{"formula": "La2SiO5", "sg": "P21/c", "case": "Al on Si's site", "xc": "r2SCAN with HSE06 band edges", "remark": "further charges may be stable", "emission width at 300 K (electron capture at charge 0) [eV]": 0.70}
{"formula": "Y2(CN2)3", "sg": "R-3c, No. 167", "case": "Zr_Y defect", "xc": "r2SCAN with HSE06 band edges", "emission width at 300 K (hole capture at charge 0) [eV]": 0.63}